DFT results

Compound & Symmetry & Case & Method & Remark & Defect formation energy [eV] \\
\hline
L1₁-ordered CuPt & - & neutral oxygen interstitial (O(i)), 32-site supercell, μ_Pt at the Pt-rich limit & PBE & - & 1.01 \\
AlInScN3 & No. 156 & neutral antisite indium on the aluminum sublattice (In(Al)), pure-element reservoirs, 24-atom supercell & PW91 & doubtful: it includes the strain energy of another functional's geometry & 3.54 \\
chalcopyrite AlCuS2 & - & neutral antisite copper on the aluminum sublattice (Cu(Al)), pure-element reservoirs, 32-atom supercell & PET-OMat-S (machine-learned potential) & - & 2.35 \\
NiFeF4 & No. 65 & neutral hydrogen interstitial (H(i)), pure-element reservoirs, 24-atom supercell & AM05 & - & 0.84 \\
ordered Sc0.5Al0.5N & No. 12 & neutral antisite aluminum on the scandium sublattice (Al(Sc)), +1% equibiaxial strain in (11-20) ∥ cubic {110}, supercell size: 36 atoms, pure elemental reservoirs & PET-MAD-S 1.6 (machine-learned potential) & - & 1.87 \\
MoW2TaN4 & No. 156 & neutral antisite molybdenum on the tungsten sublattice (Mo(W)) (site 1 of 2), pure-element reservoirs, 32-atom supercell & LDA & doubtful: it includes the strain energy of another functional's geometry & -0.24 \\
AlCu & R-3m & neutral C interstitial, 32-atom cell, Al-rich & PBE & - & 1.91 \\
2H-SiC & P63mc & neutral Si vacancy, 48-atom cell, C-rich & MACE-MPA-0 (machine-learned potential) & - & 5.34 \\
CsCl-type RuZr & - & neutral ruthenium vacancy (V(Ru)), 32-site supercell, μ_Zr at the Zr-rich limit & r2SCAN & - & 0.66 \\
CdInAlO4 & R3m & neutral Al vacancy, 28-atom cell, from the pure elements & PET-OMat-S+D3(BJ) (machine-learned potential) & - & 11.63 \\
BeGeAsP & Pm & neutral Ge interstitial, 32-atom cell, from the pure elements & PET-OMat-S (machine-learned potential) & - & 2.84 \\
Ba2ZrNbO6 & P4/mmm & neutral O vacancy (next to 1 Nb and 1 Zr), 30-atom cell, from the pure elements & PBE & - & 6.24 \\
ordered Ge0.3125Si0.6875 & No. 6 & neutral germanium vacancy (V(Ge)) (site 4 of 5), 32-site supercell, μ_Si at the Si-rich limit & PBEsol & - & 3.18 \\
NiCoSi4 & No. 166 & neutral antisite cobalt on the silicon sublattice (Co(Si)) (10-fold site), pure-element reservoirs, 24-atom supercell & rev-vdW-DF2 & doubtful: it includes the strain energy of another functional's geometry & 1.09 \\
SnGe2Sb6S3Te9 & Cm & neutral Sn interstitial, 42-atom cell, from the pure elements & r2SCAN+rVV10 & doubtful & 1.70 \\
Ru4Ge3C & No. 146 & neutral ruthenium vacancy (V(Ru)) (site 2 of 2), pure-element reservoirs, 32-atom supercell & r2SCAN & doubtful: it includes the strain energy of another functional's geometry & 1.65 \\
GaIn2N3 & No. 156 & neutral gallium vacancy (V(Ga)) (site 2 of 2), pure-element reservoirs, 36-atom supercell & LDA & doubtful: it includes the strain energy of another functional's geometry & 7.15 \\
Sc5Si3 & No. 193 & neutral silicon vacancy (V(Si)), 32-site supercell, μ_Sc at the Sc-rich limit & PBE & doubtful: it includes the strain energy of another functional's geometry & 0.97 \\
ordered AlAs0.75Sb0.25 & No. 8 & neutral native antimony interstitial (Sb(i)), +1.2% biaxial epitaxial strain on (10-10) (ordered-phase indexing), 32-atom simulation cell, elemental phases as reference & PBEsol & doubtful & 2.86 \\
NbTaLi2O6 & No. 146 & neutral niobium vacancy (V(Nb)), pure-element reservoirs, 40-atom supercell & PBE & - & 16.02 \\
Mo3NbS5Se3 & No. 156 & neutral antisite selenium on the sulfur sublattice (Se(S)) (site 3 of 5), pure-element reservoirs, 36-atom supercell & PBE+D3(BJ) & - & 0.59 \\
In3Te4 & No. 227 & neutral carbon interstitial (C(i)), 28-site supercell, μ_In at the In-rich limit & PBE+D3 & doubtful: it includes the strain energy of another functional's geometry & 3.13 \\
ordered Ge0.25Si0.75 & No. 38 & neutral native silicon interstitial (Si(i)), Ge-rich chemical potentials, 32 atoms per supercell, biaxial ε_∥ = +0.75% in (11-20) & PET-OMat-S (machine-learned potential) & - & 3.05 \\
GaAl2PAs2 & P3m1 & neutral Al-on-P antisite, 24-atom cell, from the pure elements & r2SCAN & doubtful: it includes the strain energy of another functional's geometry & 3.90 \\